Simulation summary

At the PBE+D4 level, In$_4$P$_2$AsSb (P$\bar{4}$m2) shows a frequency of the lowest Γ-point optical mode (negative values denote imaginary frequencies) of 49.93 1/cm.
At the r2SCAN meta-GGA level, Zn$_3$SnO$_4$ (C2/m) shows a frequency of the lowest Γ-point optical mode (negative values denote imaginary frequencies) of -136.9 1/cm.
At the PET-MAD-S 1.6 (machine-learned potential) level, AlCuAgPt (Pmmm) shows a frequency of the lowest Γ-point optical mode (negative values denote imaginary frequencies) of 86.97 1/cm.
According to DFT (PBE), cubic potassium hexabromostannate (-0.5% biaxial strain parallel to (110)) has a frequency of the lowest Γ-point optical mode (negative values denote imaginary frequencies) of -32.00 1/cm.
At the DFT (PBE) level, ordered In$_{1.5}$Al$_{0.5}$O$_3$ (R3) shows a frequency of the lowest Γ-point optical mode (negative values denote imaginary frequencies) of 127.5 1/cm, a mean clamped-ion dielectric constant of 4.664 and a zero-frequency electronic refractive index (directional average) of 2.160.
According to MACE-MPA-0 (machine-learned potential), RhCo (P$\bar{6}$m2) has a frequency of the lowest Γ-point optical mode (negative values denote imaginary frequencies) of 157.1 1/cm.
According to GFN1-xTB (tight binding), HfTi5N6 (P-1) has a frequency of the lowest Γ-point optical mode (negative values denote imaginary frequencies) of 107.9 1/cm.
According to PET-OMAD-S (machine-learned potential), GeSi7C8 (R3m) has a frequency of the lowest Γ-point optical mode (negative values denote imaginary frequencies) of 93.58 1/cm.